Simulation summary

- cubic diamond (carbon), defect pair of oxygen on a lattice site and beryllium on a lattice site, charge +1, spin 1/2, about Cs symmetry, nucleus: C with 3 C at 1.50 to 1.53 Å and 1 Be at 1.63 Å, 2.71 Å from the atom with the most spin, mean of 2 alike: PBEsol on HSE06 geometries isotropic ¹³C hyperfine coupling a 10.2 MHz, axial ¹³C hyperfine coupling b (A∥ = a + 2b) 7.23 MHz, net spin on the atom (in its Voronoi cell) 0.056 electrons
- 4H-SiC in P63mc, interstitial Pt, 4H polytype, charge -1, spin 1/2, about C1 symmetry, nucleus: C with 4 Si at 1.81 to 1.89 Å, 1.81 Å from the atom with the most spin: DD-PBE0 on HSE06 geometries isotropic ¹³C hyperfine coupling a 29.7 MHz, axial ¹³C hyperfine coupling b (A∥ = a + 2b) 4.09 MHz, net spin on the atom (in its Voronoi cell) 0.044 electrons